When AlGaIn2As4 in R3m is calculated with r2SCANh, the calculated band gap is 0.87 eV. We ran PET-OMat-S (machine-learned potential) on HfPb5C3Ge3 in P3m1 and found that its V/N is 24.0 Å^3/atom.